Simulation summary

With HSE, we obtain for vanadium (V, which isn't a vacancy) on Si's site next to interstitial F in 4H-SiC [P63mc] (4H polytype, charge +1, spin 1/2, on the quasi-cubic site of Si, about C1 symmetry, nucleus: C with 3 Si at 1.82 to 1.87 Å and 1 V at 1.99 Å, 1.99 Å from the atom with the most spin) a principal ¹³C hyperfine value (smallest in size) of -6.68 MHz, a principal ¹³C hyperfine value (middle in size) of -15.1 MHz, a principal ¹³C hyperfine value (largest in size) of -15.9 MHz and a core-polarization part of the isotropic ¹³C hyperfine coupling of 1.32 MHz.